Computed values

- C11H13BrO3 (C2): r2SCAN + SOC energy separation of the spin-split valence bands 0.00 meV, CB spin splitting 0.00 meV
- tetragonal ScPd$_{14}$Au (P4/mmm): DFT-r2SCAN V$_{zz}$(Sc) -0.91 ×10²¹ V/m², Sc-site field-gradient asymmetry parameter 0.00, abs(C$_Q$) for Sc 4.82 MHz, highest Sc NQR frequency 1.03 MHz
- monoclinic Ca$_4$AsTe$_2$Br (P2/m): r2SCAN + SOC energy separation of the spin-split valence bands 0.00 meV, linear spin-splitting coefficient for holes 0.00 eV Å, CB spin splitting 0.00 meV, conduction-band spin-splitting coefficient α 0.00 eV Å
- ZrCuSn (Pnma): DFT-r2SCAN R at λ = 450 nm 46 %, R at λ = 550 nm 45 %, R at λ = 633 nm 46 %, R at λ = 650 nm 47 %
- TiVIn2 (P4/mmm): DFT-r2SCAN density of states at the Fermi energy 0.61 per eV per atom
- trigonal NiCuBi$_2$ (P$\bar{3}$m1): DFT-r2SCAN abs(C$_Q$) for Cu 21.9 MHz, highest Cu NQR frequency 11.0 MHz, V$_{zz}$(Bi) 13.2 ×10²¹ V/m², Bi-site field-gradient asymmetry parameter 0.00, abs(C$_Q$) for Bi 135 MHz, highest Bi NQR frequency 22.4 MHz
- Ag4Al3 (Cm): DFT-r2SCAN CIELAB lightness L* 89, CIE a* 1, CIE 1976 b* coordinate 2, metric chroma C*$_{ab}$ 2
- monoclinic Ba$_2$YV$_3$O$_{11}$ (P2$_1$/c): DFT-r2SCAN nearest-neighbour V–O distance 1.66 Å, nearest-neighbour Y–O distance 2.23 Å, nearest-neighbour Ba–O distance 2.72 Å